Calculated properties

Formula & Symmetry & Case & Method & Remark & Result \\
\hline
CaGaGePd$_{2}$ & P4/nmm & (100)-oriented surface, t$_{film}$ = 8.3 Å & HSE06 hybrid DFT & - & density of states within about 0.2 eV of the Fermi energy 0.402 states/eV per atom \\
NbSnZr & I4/mmm & (001)-oriented surface, t$_{film}$ = 15.4 Å & rMS-RPBEl & - & density of states within about 0.2 eV of the Fermi energy 0.694 states/eV per atom \\
Rh$_{2}$Ta & Cmmm & (010)-oriented surface, t$_{film}$ = 17.9 Å & DFT-LDA & - & density of states within about 0.2 eV of the Fermi energy 0.561 states/eV per atom \\
YScIrNi & F-43m & (110) surface, 6.9 Å film & HSE06 hybrid DFT & doubtful & density of states within about 0.2 eV of the Fermi energy 0.575 states/eV per atom \\
Ga$_{4}$InP$_{2}$Sb$_{3}$ & R3m & - & r2SCAN meta-GGA & - & density of states within about 0.2 eV of the Fermi energy 0.027 states/eV per atom \\
Sc2Ag2Al & Cmmm & (100) surface, 8.8 Å film & r2SCAN meta-GGA & - & density of states within about 0.2 eV of the Fermi energy 0.866 states/eV per atom \\
Hf$_{2}$S$_{3}$Se$_{3}$V & Cm & atomically thin sheet, 2L & rVV10 & - & density of states within about 0.2 eV of the Fermi energy 0.502 states/eV per atom; spin polarization near the Fermi level 88.55 %; largest atomic spin magnetic moment 1.131 μB \\
Ge$_{3}$HfPd$_{3}$Sc$_{2}$ & Amm2 & (010)-oriented surface, t$_{film}$ = 5.8 Å & vdW-DF3-opt2 & - & density of states within about 0.2 eV of the Fermi energy 0.665 states/eV per atom \\
CaSc$_{2}$Zn$_{9}$ & C2/m & (100)-oriented surface, t$_{film}$ = 8.5 Å & DFT (PBEsol) & - & density of states within about 0.2 eV of the Fermi energy 0.677 states/eV per atom \\
Cu$_{3}$Pt$_{4}$ & I4/mmm & - & HISS & - & density of states within about 0.2 eV of the Fermi energy 0.408 states/eV per atom \\
HfZrRuRh & F-43m & (110) surface, 4.6 Å film & HLE17 & - & density of states within about 0.2 eV of the Fermi energy 0.746 states/eV per atom \\
BiTe$_{3}$Y$_{4}$ & I4/mmm & (100)-oriented surface, t$_{film}$ = 15.3 Å & r2SCAN meta-GGA & - & density of states within about 0.2 eV of the Fermi energy 0.453 states/eV per atom \\
BRh$_{6}$Zn$_{5}$ & Immm & (001)-oriented surface, t$_{film}$ = 12.2 Å & HISS & - & density of states within about 0.2 eV of the Fermi energy 0.324 states/eV per atom \\
GeSi3C & R-3m & (11-20) surface, 7.2 Å film & DFT (PBEsol) & - & density of states within about 0.2 eV of the Fermi energy 0.275 states/eV per atom \\
CoCrMnSi & F$\bar{4}$3m & - & WC & doubtful & density of states within about 0.2 eV of the Fermi energy 0.268 states/eV per atom; ⟨v$_{F}$⟩ 1.411 10⁵ m/s; spin polarization near the Fermi level 83.48 %; largest atomic spin magnetic moment 2.584 μB \\
CuNi$_{2}$Ti & Pmmn & (100)-oriented surface, t$_{film}$ = 4.2 Å & r2SCAN+rVV10 & - & density of states within about 0.2 eV of the Fermi energy 0.661 states/eV per atom \\
Ru3Pt5 & P4/mmm & (110) surface, 9.6 Å film & DFT-LDA & doubtful & density of states within about 0.2 eV of the Fermi energy 1.421 states/eV per atom \\
Au$_{3}$CuMg$_{4}$ & R$\bar{3}$m & (11$\bar{2}$0)-oriented surface, t$_{film}$ = 11.4 Å & BEEF-vdW & - & density of states within about 0.2 eV of the Fermi energy 0.350 states/eV per atom \\
Ba$_{3}$Ga$_{4}$Si$_{2}$ & C2/m & (110)-oriented surface, t$_{film}$ = 16.2 Å & r2SCAN+D3(BJ) & - & density of states within about 0.2 eV of the Fermi energy 0.444 states/eV per atom \\
AsIn$_{6}$Sb$_{5}$ & Amm2 & (010)-oriented surface, t$_{film}$ = 8.9 Å & DFT (PBEsol) & - & density of states within about 0.2 eV of the Fermi energy 0.481 states/eV per atom \\
Ni$_{3}$Si$_{4}$ & R$\bar{3}$m & - & BLYP & - & density of states within about 0.2 eV of the Fermi energy 0.311 states/eV per atom \\
YScGe2 & Pmc21 & (110) surface, 9.4 Å film & r2SCAN+SOC & - & density of states within about 0.2 eV of the Fermi energy 0.409 states/eV per atom \\
Nb2Rh & I4/mcm & (101) surface, 6.0 Å film & vdW-DF-C09 & - & density of states within about 0.2 eV of the Fermi energy 1.065 states/eV per atom \\
InPd$_{7}$Sb$_{2}$ & I4/mmm & (100)-oriented surface, t$_{film}$ = 8.0 Å & HSE06 hybrid DFT & - & density of states within about 0.2 eV of the Fermi energy 0.337 states/eV per atom \\